Computed values

formula	symmetry	case	functional	electron band mass [m0]
Sc5InN6	P2/m	+0.8% biaxial strain in the (001) plane	DFT (PBEsol)	0.26